First-principles data

LDA gives the (100) facet of ordered GaAs0.8Sb0.2 (space group I-4, No. 82) (film 18.2 angstroms in thickness) an ionization energy of 4.7 eV. HSE06 predicts that Sb substituting for Cu in Ba2CuO3 (space group Immm) (1 in 5) (remark: doubtful: the average over energy may be far from the value at the Fermi level itself, and can even change the other way) has a DOS within ~0.4 eV of EF of 0.095 states/eV per atom. r2SCAN predicts that Al2Se2Te (space group I41md, No. 109) has a mean atomic volume of 29 A^3/atom. PBEsol predicts that vanadium at the phosphorus position (site 1 of 5) in beryllium diphosphide (BeP2) (space group C2/c, No. 15) (1 out of 16) has a substitutional energy of 3.8 eV. MS2 predicts that GeSi2 (space group P2/m, No. 10) has a computed largest gap near EF of 0.946 eV and a computed gap between the highest occupied and lowest unoccupied levels of 0.946 eV. LDA predicts that the (100) surface of Nb2Al3 (space group C2/m) (10.4 Å film) has a DOS within ~0.2 eV of EF of 0.562 states/eV per atom. r2SCAN predicts that a neutral barium-site vacancy (next to 8 Ba) in ordered Ba0.75Sr0.25 (space group Cmcm, No. 63) (32-atom simulation cell) has a mean outward relaxation of the nearest neighbours around the defect of -0.186 Å and a displacement d_max of the most displaced host atom of 0.251 Å. PBEsol+SOC gives the (110) facet of FeMnTa2 (space group P4/mmm, No. 123) (film 4.3 angstroms in thickness) a DOS within ~0.2 eV of EF of 1.290 states/eV per atom, a largest local magnetic moment (spin contribution) of 1.239 Bohr magnetons and a largest absolute orbital contribution to an atom's magnetic moment of 0.025 Bohr magnetons.